DFT results

half-Heusler ScPtSb (No. 216) / PBEsol / bulk modulus: 126 GPa
hafnium titanium germanide (HfTiGe$_{2}$) (No. 123) / r²SCAN / bulk modulus: 117 GPa